Computed values

At the r2SCAN+rVV10 with HSE06 band edges level, the Eu_Na defect in Na2PbI4 (Cmmm) (at the allowed chemical potentials that minimize its formation energy) shows a formation energy with the Fermi level at midgap of 0.26 eV.